Computed values

| Compound | System | Theory | Remark | Principal ⁶⁹Ga hyperfine value (smallest in size) [MHz] | Principal ⁶⁹Ga hyperfine value (middle in size) [MHz] | Principal ⁶⁹Ga hyperfine value (largest in size) [MHz] |
|---|---|---|---|---|---|---|
| gallium nitride (GaN) | (S_N–V_Ga) defect complex, charge +1, spin 3/2, about C3v symmetry, nucleus: Ga with 4 N at 1.94 to 1.98 Å, 4.95 Å from the atom with the most spin | hybrid DFT (HSE06) | the ground state is unsure; the isotropic part lacks core polarization | -1.95 | -2.52 | -2.52 |